Calculated properties

According to r²SCAN, Cs₃NiO₃ (cesium nickel oxide) (space group Cmcm, #63) has a density of 4.80 g/cm³, an energy above competing phases of -6 meV/atom and a cohesive energy of 3.46 eV/atom.
At the r²SCAN level, Cs2ZnSn (space group Cmcm) shows a density of 4.23 g/cm³, an energy above competing phases of -33 meV/atom and a cohesive energy of 1.78 eV/atom.
At the r²SCAN+rVV10 level, CsBiMo2O8 (space group P-3) shows a density of 4.61 g/cm³ and a cohesive energy of 5.21 eV/atom.
According to r²SCAN, NbOs3B2 (space group P6/mmm) has a density of 15.18 g/cm³, an energy above competing phases of 222 meV/atom, a cohesive energy of 7.36 eV/atom and a states at Fermi level of 0.55 per eV per atom.
At the r²SCAN level, SrBiI (space group P4/nmm) shows a density of 6.51 g/cm³, an energy above competing phases of -19 meV/atom, a cohesive energy of 3.13 eV/atom and a states at Fermi level of 0.24 per eV per atom.
According to r²SCAN+U, Sr₂TaMoO₆ (strontium tantalum molybdenum oxide) (space group P2₁/c, #14) has a density of 6.93 g/cm³ and an energy above competing phases of -59 meV/atom.
According to r²SCAN, Pr₂Cu₄As₅ (praseodymium copper arsenide) (space group I4/mmm, #139) has a density of 7.28 g/cm³, an energy above competing phases of 13 meV/atom and a states at Fermi level of 0.30 per eV per atom.
At the r²SCAN+rVV10 level, Cs3Ag3Sb2 (space group R-3m) shows a density of 5.54 g/cm³, an energy above competing phases of -12 meV/atom and a cohesive energy of 2.60 eV/atom.